First-principles data

formula	space group	case	theory	remark	dislocation core energy per unit length (core radius rc = b), average of the As and B cores [eV/Å]	total energy per unit length of dislocation line, E_core + Eel + ESF, As/B core average [eV/Å]
boron arsenide	#216	90° Shockley partial, Burgers vector 1/6⟨112⟩, line along ⟨110⟩, glide plane (111), core structure: glide set, with the single-period reconstruction, dipole array with cores 16 Å apart	r²SCAN	not checked against measurements; the cell has little or no gap, so it may not be converged	0.302	0.952